Computed values

## YScIn$_2$N$_4$ (R$\bar{3}$m, No. 166)
PBEsol results
remark: doubtful: two programs disagree under PBEsol
electron effective mass: 0.20 electron masses